DFT results

titania (TiO2) [#136], rutile structure, shear on the (001) plane in the [010] direction, remaining stresses relaxed to zero
functional: r2SCAN
remark: past the first instability in r2SCAN
stiffness of the softest long-wavelength acoustic wave (at 3.5% shear strain): 45.6 GPa
stiffness of the softest long-wavelength acoustic wave (at 7% shear strain): 45.3 GPa
stiffness of the softest long-wavelength acoustic wave (at 14% shear strain): 47.6 GPa
stiffness of the softest long-wavelength acoustic wave (at 21% shear strain): 51.9 GPa
stiffness of the softest long-wavelength acoustic wave (at 31.5% shear strain): 6.4 GPa

Ti5Si3 [P63/mcm], Mn5Si3-type structure, in shear on (01-10) along [0001], other stresses relaxed
functional: r2SCAN
stiffness of the softest long-wavelength acoustic wave (at 21% shear strain): 33.3 GPa

germanium monotelluride (GeTe) [#160], polar rhombohedral structure, in biaxial tension in (11-20), equal strains in the plane, free along its normal
functional: r2SCAN
remark: past the first instability in r2SCAN
stiffness of the softest long-wavelength acoustic wave (at 8% biaxial strain): -3.4 GPa
stiffness of the softest long-wavelength acoustic wave (at 10% biaxial strain): -5.6 GPa

indium(III) phosphide (InP) [#186], wurtzite phase, under uniaxial tensile stress in the [10-10] direction
functional: r2SCAN
stiffness of the softest long-wavelength acoustic wave (at 17.5% tensile strain): 10.3 GPa

NaCl [Fm-3m], in tension along [111], other stresses relaxed
functional: r2SCAN
stiffness of the softest long-wavelength acoustic wave (at 17.5% tensile strain): 4.6 GPa

ruthenium monosilicide (RuSi) [#221], one-dimensional strain normal to (111), laterally clamped
functional: r2SCAN
remark: past the first instability in r2SCAN
stiffness of the softest long-wavelength acoustic wave (at 9% tensile strain): 48.6 GPa
stiffness of the softest long-wavelength acoustic wave (at 12% tensile strain): 36.6 GPa
stiffness of the softest long-wavelength acoustic wave (at 21% tensile strain): 3.2 GPa

nickel monoaluminide (NiAl) [#221], under (112)[11-1] shear, all other stress components relaxed
functional: r2SCAN
remark: past the first instability in r2SCAN
stiffness of the softest long-wavelength acoustic wave (at 14% shear strain): 7.0 GPa
stiffness of the softest long-wavelength acoustic wave (at 17.5% shear strain): -0.2 GPa
stiffness of the softest long-wavelength acoustic wave (at 28% shear strain): -15.9 GPa

CuI [F-43m], in tension along [100], other stresses relaxed
functional: r2SCAN
stiffness of the softest long-wavelength acoustic wave (at 22.5% tensile strain): 2.0 GPa
stiffness of the softest long-wavelength acoustic wave (at 27.5% tensile strain): 1.0 GPa

hafnium disulphide (HfS2) [#164], 1T polytype, uniaxial tension along [2-1-10], all other stress components relaxed
functional: r2SCAN+rVV10
remark: past the first instability in r2SCAN+rVV10
stiffness of the softest long-wavelength acoustic wave (at 15% tensile strain): 4.7 GPa
stiffness of the softest long-wavelength acoustic wave (at 22.5% tensile strain): 5.7 GPa

Ti2AlN [#194], MAX-phase structure under uniaxial tensile stress along [10-10], lateral and shear stresses relaxed to zero
functional: r2SCAN
stiffness of the softest long-wavelength acoustic wave (at 17.5% tensile strain): 18.0 GPa